Within r²SCAN, gamma-Zn$_3$(PO$_4$)$_2$ is found to have a bulk modulus of 82 GPa.